Q: What does optB88-vdW give for MoNbTa2C4 (Cm)?
A: The DOS near E_F (about ±0.2 eV) is 0.298 states/eV per atom.

Task: estimate the r²SCAN+rVV10 result for a two-dimensional crystal of WTaS3Se (uniaxially strained in-plane by +2%, normal to a shortest lattice vector, remaining dimensions unchanged).
Answer: DOS near E_F (about ±0.2 eV) 0.425 states/eV per atom